Computed values

We ran DFT (r2SCAN) on an H atom (neighbours Ga at 1.68 Å (which has 3 O), In at 1.92 Å (4 O); nearest O at 2.67 and 2.71 Å) at an O vacancy with one H 3.2 Å away (charge 0; as H on metal; the missing O was bonded to 3 In and 1 Ga; the metals nearest to the vacant site are In at 1.9 Å, Zn at 2.1 Å, In at 2.3 Å, Ga at 3.0 Å and Ga at 3.5 Å) in amorphous InGaZnO4 of low density (5.53 g/cm³) (remark: not checked against measurements; a learned potential made the glass; this form is never the stable one in HSE06) and found that its Fermi contact term of the ¹H hyperfine interaction is 7.6 MHz, its ¹H hyperfine coupling tensor principal component (smallest in magnitude) is 6.4 MHz, its ¹H HFCC (intermediate-magnitude principal component) is 6.8 MHz and its ¹H HFCC (largest-magnitude principal component) is 9.6 MHz.